compound	space group	system	theory	remark	result
dissociation of adsorbed CH₃C(C)CHC(C)CH₃ into adsorbed CH₃C(C)CHC(C)CH₂ and H on O-precovered Ru(0001) (3.9 O atoms per nm²)	-	supercell area of 1.02 nm²	harmonic transition-state theory on r²SCAN+rVV10//rev-vdW-DF2	the same calculation in rev-vdW-DF2 missed its lab check on clean surfaces' barriers; the layer rearranges into a higher form than its reference, and a lower one may exist	decadic logarithm of the forward rate coefficient in s⁻¹ at 200 °C 2.3; decadic logarithm of the forward rate coefficient in s⁻¹ at 300 °C 4.1; decadic logarithm of the forward rate coefficient in s⁻¹ at 400 °C 5.4; log10 of the backward rate constant in site⁻¹ s⁻¹ at 300 °C and unit coverages 7.5
Si(100)-(2×1) with one OH and one H on each dimer, all OH on the same side of the dimer row	-	etch step (*Si)2(*SiH)Si(OH) + HF(g) + HF(g) → (*Si)(*SiH)SiF(OH) + *SiH + HF(g) (HF breaking the Si-Si back bond, with a second HF as the proton's relay), 1.18 nm² supercell	transition-state theory on ωB97M-V//r²SCAN+rVV10 with a CCSD(T) cluster correction	r2SCAN+rVV10 missed its lab check on barriers	log10 of the rate constant (s⁻¹) from the adsorbed state at 25 °C -16.6; log10 of the rate constant (s⁻¹) from the adsorbed state at 250 °C -3.7; log10 of the rate constant (s⁻¹) from the adsorbed state at 600 °C 3.2
S-doped InP (F-43m, 6.1×10²⁰ cm⁻³, 3.12% of P sites substituted)	-	periodic doping, neutral charge state, lattice vectors held at pristine r2SCAN+rVV10 values, SOC off	HSE06 on r²SCAN geometries	this method missed its lab check; the sampled k-points may miss some valleys	increase in the optical gap ΔEg,opt (undoped host, equal electron density in jellium) 1.061 eV; Drude effective mass of the pure host with as many conduction electrons on a homogeneous positive background 0.266 m_0; unscreened plasma frequency of the undoped host with the same number of electrons in a jellium background 1.78 eV
AlN	P6₃mc, hexagonal	primary N recoil, hexagonal wurtzite lattice, struck atom bound to 4 aluminum atoms, cell of 192 atoms at 0 K, a single 22.6 eV recoil in the [0.45 -1 0.55 0.56] direction, 32° from heading straight for a bonded atom, initial line of flight missing the aluminum atom 1.6 Å ahead by 1.0 Å	r²SCAN molecular dynamics	-	PKA kinetic energy at t = 26.71 fs 1.98 eV; PKA kinetic energy at t = 38.42 fs 2.51 eV; PKA kinetic energy at t = 58.34 fs 0.05 eV; PKA kinetic energy at t = 87.94 fs 0.24 eV; PKA kinetic energy at t = 132.23 fs 0.20 eV; PKA kinetic energy at t = 195.26 fs 0.27 eV